Calculated properties

pseudowollastonite-type strontium metasilicate, Nb_Si center (site 2 of 2), site fraction 1/6 | r2SCAN0 | theoretical gap between the highest occupied and lowest unoccupied levels: 3.449 eV | total magnetization of the cell: 1 μ_B | largest local magnetic moment (spin contribution): 0.464 μ_B
Al2V2O7 (space group C2/c), neutral O vacancy (site 3 of 4), 44-atom cell, from the pure elements | DFT-PBEsol (remark: doubtful) | E_f: 5.47 eV